| Formula | Symmetry | Case | experiment | Functional | Remark | Result |
|---|---|---|---|---|---|---|
| NiFeRu2 | C2/m, #12 | - | - | DFT (PBE) | - | magnetic moment per atom 0.53 μ_B/atom |
| NiCaNaF6 | P-31c, #163 | - | - | r2SCAN meta-GGA | - | magnetic moment per atom 0.33 μ_B/atom |
| AlGa2YN4 | Pm, #6 | - | - | DFT-LDA | - | enthalpy of formation -1.13 eV/atom |
| Cs2SnAs2 | Ibam | - | - | DFT (PBEsol) | - | calculated smallest direct gap 1.181 eV |
| VN | Fm-3m, #225 | 9 GPa | VN (cF8, Fm-3m) at ambient pressure: a = 4.14 Å; VN (cubic, Fm-3m) at ambient pressure: density 6.04 g/cm³ | DFT (PBEsol) | - | unit cell dimension a 4.043 Å; crystallographic density D_x 6.530 g/cc; average nearest-neighbor distance 2.021 Å; smallest separation between any vanadium atom and another atom 2.021 Å |
| Co2BeGe | Fm-3m, #225 | - | - | DFT (PBEsol) | - | mean Fermi velocity ⟨v_F⟩ 2.926 10⁵ m/s |
| WSiC2 | P3m1, #156 | - | - | PW91 | - | volume per atom 11.9 Å^3/atom |
| Sr2CdWS6 | I4/m | - | - | PET-OMat-S (machine-learned potential) | without LO-TO splitting | highest phonon wavenumber at q = 0 (without LO–TO splitting) 404 cm^-1 |